At the DD-PBE0 on HSE06 geometries level, substitutional beryllium adjacent to substitutional sulfur in diamond (C) (charge -1, spin 1/2, about Cs symmetry, nucleus: C with 4 C at 1.53 to 1.56 Å, 2.48 Å from the atom with the most spin, mean of 2 alike) shows a ¹³C Fermi contact term a of 44.6 MHz, an axial component b of the carbon-13 hyperfine tensor (A∥ = a + 2b) of 0.66 MHz and a ∫(ρ↑ − ρ↓) dV over the atom's Voronoi cell of 0.023 electrons.

At the HSE06 level, C on Si's site next to Mg on Si's site in 4H-SiC (P63mc) (4H polytype, charge +1, spin 3/2, on the hexagonal site of Si and the quasi-cubic site of Si, about Cs symmetry, nucleus: C with 3 Si at 1.85 to 1.86 Å and 1 Mg at 2.13 Å, 3.15 Å from the atom with the most spin, mean of 2 alike) shows a ¹³C Fermi contact term a of 14.1 MHz, an axial component b of the carbon-13 hyperfine tensor (A∥ = a + 2b) of 13.7 MHz, a ∫(ρ↑ − ρ↓) dV over the atom's Voronoi cell of 0.439 electrons, a s-projected spin magnetization within the atom's PAW sphere of 0.014 electrons and a l = 1 component of the spin population in the atom's PAW sphere of 0.239 electrons.